| crystal | theory | remark | result |
|---|---|---|---|
| the reaction SiBr2Cl* → SiBr2* + Cl* on Si-terminated C54-TiSi2(111) | rev-vdW-DF2 | - | length of the breaking Cl-Si bond in the transition state 2.80 Å; magnitude of the imaginary vibrational wavenumber at the saddle point, slab kept rigid 66 cm^-1; net Bader charge of the adsorbate at the transition state -0.81 e; zero-point vibrational energy correction to the forward reaction barrier -0.01 eV |
| SiHCl3_ad → SiHCl2_ad + Cl_ad on the (010) facet of ScSi terminated by both Sc and Si (axis lengths c < a < b) | rev-vdW-DF2 | it probably has a faster way to split; an earlier saddle may be higher; a reactant or product has no intact minimum | length of the breaking Cl-Si bond in the transition state 3.38 Å; magnitude of the imaginary vibrational wavenumber at the saddle point, slab kept rigid 36 cm^-1; net Bader charge of the adsorbate at the transition state -1.52 e |
| SiBr2Cl* → SiBr2* + Cl* on the Si-terminated tetragonal MoSi2(112) surface | rev-vdW-DF2 | the saddle has no imaginary mode on a rigid slab | length of the breaking Cl-Si bond in the transition state 2.54 Å; net Bader charge of the adsorbate at the transition state -0.64 e; zero-point vibrational energy correction to the forward reaction barrier -0.02 eV |
| bond scission of adsorbed SiCl2 that gives SiCl* and Cl* on molybdenum (110) | rev-vdW-DF2 | further bonds break past the saddle | length of the breaking Cl-Si bond in the transition state 2.40 Å; magnitude of the imaginary vibrational wavenumber at the saddle point, slab kept rigid 59 cm^-1; net Bader charge of the adsorbate at the transition state -0.74 e; zero-point vibrational energy correction to the forward reaction barrier -0.01 eV |